Calculated properties

hydrogen interstitial defect in amorphous In-Sn-Zn oxide of metal composition In:Sn:Zn = 3:1:2, defect charge 0, Zn–H bond of 1.65 Å, H to nearest O 2.36 Å / r2SCAN meta-GGA (remark: a learned potential made the glass) / net Bader charge of H -0.22 e
excess hydrogen atom in a-TiN, in one simulation cell, at the energetically most favorable site, 1.91, 1.93, 2.02 and 2.02 Å from neighboring Ti atoms / r2SCAN meta-GGA (remark: a learned potential made the glass) / q_Bader(H) -0.67 e / approx. partial volume V_H 3.0 Å^3 / maximum host-atom displacement (Ti atom) 1.20 angstrom
NiSi [Pnma], H trapped at a vacancy of Ni, H next to 1 Ni and 1 Si / r2SCAN meta-GGA / H Bader charge -0.40 e / H Bader volume 4.7 Å^3
cubic W [Pm-3n, No. 223], H_i defect, most favorable position, H 4-fold coordinated by W / r2SCAN meta-GGA / H Bader charge -0.55 e / H Bader volume 3.5 Å^3
ZrN [Fm-3m], H migration by the interstitial mechanism, at the highest saddle for diffusion in three dimensions, H next to 2 Zr and 2 N / r2SCAN meta-GGA / H Bader charge -0.44 e / H Bader volume 3.8 Å^3
hexagonal TaN [P-62m, No. 189], H at a vacancy trap on the N sublattice, 5 Ta and 2 N around the hydrogen atom / r2SCAN meta-GGA / H Bader charge -0.62 e / H Bader volume 4.7 Å^3
O vacancy occupied by a single H atom in amorphous In-Ga-Zn-O (In:Ga:Zn = 10:1:1), defect charge 0, Ga–H bond of 1.61 Å, H to nearest O 2.68 Å / r2SCAN meta-GGA (remark: a learned potential made the glass) / net Bader charge of H -0.45 e
Ti [P63/mmc], H migration by the interstitial mechanism, at the highest saddle for diffusion in three dimensions, H next to 3 Ti / r2SCAN meta-GGA / H Bader charge -0.87 e / H Bader volume 6.3 Å^3
O vacancy occupied by a single H atom in amorphous In-Ga-Zn-O (In:Ga:Zn = 2:1:1), two H–In bonds (1.95 Å, 2.03 Å), first O neighbour of H at 2.60 Å, defect in the 0 charge state / r2SCAN meta-GGA (remark: a learned potential made the glass) / net Bader charge of H -0.46 e
tetragonal CuAl2 [I4/mcm, No. 140], H_i defect, other low-energy H position, CN = 2 (Al), 1.40 Å to the nearest regular Al lattice site / r2SCAN meta-GGA / H Bader charge -0.92 e / H Bader volume 7.6 Å^3
cubic TiC [Fm-3m, No. 225], H at a vacancy trap on the C sublattice, hydrogen with 6 Ti in its first coordination shell / r2SCAN meta-GGA / H Bader charge -0.69 e / H Bader volume 7.6 Å^3
hexagonal NbN [P-6m2, No. 187], hydrogen interstitial migration, highest saddle point on the [001] migration path, H adjacent to 1 N / r2SCAN meta-GGA / H Bader charge 0.34 e / H Bader volume 1.6 Å^3
an O vacancy holding one H in amorphous In-Ga-Zn oxide (In:Ga:Zn = 1:1:2), charge 0, with H bonded to Ga at 1.66 Å, Zn at 1.83 Å, In at 2.20 Å, and 2.65 Å from the nearest O / r2SCAN meta-GGA (remark: a learned potential made the glass) / net Bader charge of H -0.49 e
substitutional H on an O site (H_O) in low-density amorphous InGaZnO4 (4.75 g/cm³), charge state 0, H bonded to Zn (1.68 Å) and In (2.13 Å), closest O 2.69 Å away from H / r2SCAN meta-GGA (remark: a learned potential made the glass) / net Bader charge of H -0.46 e
H at an O vacancy site in amorphous In Ga oxide with In and Ga in the atomic ratio 1:5, two H–Ga bonds (1.69 Å, 1.82 Å), first O neighbour of H at 2.65 Å, defect in the 0 charge state / r2SCAN meta-GGA (remark: a learned potential made the glass) / net Bader charge of H -0.49 e
an O vacancy holding one H in amorphous In-Ga oxide (In:Ga = 2:1), charge 0, with H bonded to In at 1.88 Å, In at 1.93 Å, and 2.80 Å from the nearest O / r2SCAN meta-GGA (remark: a learned potential made the glass) / net Bader charge of H -0.45 e
O vacancy occupied by a single H atom in amorphous In-Ga-Zn-O (In:Ga:Zn = 2:1:3), charge state 0, H bonded to Zn (1.66 Å) and In (1.79 Å), closest O 2.62 Å away from H / r2SCAN meta-GGA (remark: a learned potential made the glass) / net Bader charge of H -0.42 e
H_i in a-Ga-Zn-O (Ga:Zn = 1:2), charge state 0, H–Zn bond lengths 1.78, 1.81 and 1.98 Å, nearest H–O distance 2.46 Å / r2SCAN meta-GGA (remark: a learned potential made the glass) / net Bader charge of H -0.28 e
RuO2 [P42/mnm], H trapped at a vacancy of O, H next to 3 Ru and 1 O / r2SCAN meta-GGA (remark: run without spin, though r2SCAN would give the crystal moments) / H Bader charge -0.37 e / H Bader volume 5.7 Å^3
cubic Ir [Fm-3m, No. 225], H_i defect, 108-atom host supercell / r2SCAN meta-GGA / H Bader charge 0.01 e / shortest hydrogen-iridium distance 1.93 angstrom / H coordination number (CN) 6 / V_rel 2.6 Å^3 / one-third of the trace of the elastic dipole tensor 6.1 eV
orthorhombic RhSi [Pnma, No. 62], hydrogen interstitial migration, H surrounded by 1 Rh and 1 Si at the rate-determining saddle point for three-dimensional diffusion / r2SCAN meta-GGA / H Bader charge -0.10 e / H Bader volume 2.9 Å^3
an O vacancy holding one H in amorphous Ga-Zn oxide (Ga:Zn = 1:1), charge 0, with H bonded to Ga at 1.59 Å, Zn at 1.91 Å, and 2.83 Å from the nearest O / r2SCAN meta-GGA (remark: a learned potential made the glass) / net Bader charge of H -0.44 e
tetragonal TiAlN2 [I4_1/amd, No. 141], H_i defect, other low-energy H position, CN = 1 (N), 1.00 Å to the nearest regular N lattice site / r2SCAN meta-GGA / H Bader charge 0.24 e / H Bader volume 1.8 Å^3
cubic Mo3Al [Pm-3n, No. 223], H_i defect, another low-lying interstitial site, hydrogen adjacent to 3 molybdenum and 1 aluminum atoms, 1.70 Å from the nearest molybdenum position in the perfect crystal / r2SCAN meta-GGA / H Bader charge -0.68 e / H Bader volume 4.2 Å^3